{"formula": "Ni₃Al₂", "sg": "Fdd2", "case": "Pt replacing Ni (Pt_Ni) (site 1 of 2), 1/18 substitution", "xc": "r2SCAN+rVV10", "N(E) within ~0.4 eV of EF [states/eV per atom]": 0.603}
{"formula": "LaMn₂BSi₂", "sg": "P4/mmm", "case": "neutral La vacancy (V_La), 24 atoms/cell", "xc": "DFT (LDA)", "N(E) within ~0.4 eV of EF [states/eV per atom]": 0.599, "near-EF spin polarization [%]": -23.34, "cell spin magnetic moment [μ_B]": 8.178, "largest atomic spin magnetic moment [μ_B]": 1.255}